| compound | symmetry | case | theory | remark | result |
|---|---|---|---|---|---|
| CaLaNi | Cmcm | - | HSE06 | - | min. optical phonon freq. at Γ (imag. as negative) 47.86 cm-1 |
| LaH<sub>2</sub>I | P-3m1 | +5.4% shear strain between [11-20] and [0001] | r2SCAN+D3(BJ) | - | min. optical phonon freq. at Γ (imag. as negative) 32.00 cm-1 |
| Cd<sub>2</sub>Mn<sub>2</sub>SeTe<sub>3</sub> | P3m1 | - | GGA-PBEsol | not the ground state | min. optical phonon freq. at Γ (imag. as negative) 23.12 cm-1 |
| ordered Sn<sub>0.2</sub>Si<sub>0.4</sub>Ge<sub>0.4</sub> | Cm | at 1.5 GPa | PET-OMAD-S (machine-learned potential) | - | min. optical phonon freq. at Γ (imag. as negative) 47.65 cm-1 |
| CuHg<sub>2</sub>BS<sub>4</sub> | I-4 | - | GGA-PBEsol | - | min. optical phonon freq. at Γ (imag. as negative) 35.01 cm-1 |
| ZrPdAg<sub>2</sub> | I4/mmm | - | GGA-PBEsol | - | min. optical phonon freq. at Γ (imag. as negative) 116.2 cm-1; phonon-limited in-plane resistivity ρ<sub>ab</sub> at room temperature 36.76 μΩ-cm; phonon contribution to the c-axis resistivity at room temperature 114.1 μΩ-cm; electron-phonon coupling strength λ 0.575; electron mean free path (EMFP) at room temperature 4.786 nm |
| Y6BiO12 | R-3 | -0.8% uniaxial strain along [0001] | MACE-MPA-0 (machine-learned potential) | - | min. optical phonon freq. at Γ (imag. as negative) 107.8 cm-1 |
| AgInI4 | I-4 | at 3 GPa | PBEsol+D3(BJ) | - | min. optical phonon freq. at Γ (imag. as negative) 35.97 cm-1 |